First-principles data

- clean Ru(0001) compared with amorphous HfO₂ with an OH density of 6.7 nm⁻², initial uptake of (cyclopentadienyl)trimethoxohafnium after the inhibitor bis(dimethylamino)dimethylsilane (100 Pa; a full layer wherever it stays), partial pressure of the precursor: 10 Pa: transition-state theory on optB88-vdW//r²SCAN+rVV10 (no better than guessing on published processes) (remark: r2SCAN+rVV10 missed its lab check on sticking probabilities; first steps on ideal surfaces, not a film's selectivity; one patch of a glass that a learned potential made; this approach missed its lab check on selectivity; uptake on HfO2 is rough; uptake on Ru(0001) may be too high) log10 of the Ru(0001)/HfO₂ uptake rate ratio at 150 °C -2.6, log10 of the Ru(0001)/HfO₂ uptake rate ratio at 250 °C -1.9, log10 of the Ru(0001)/HfO₂ uptake rate ratio at 350 °C -1.3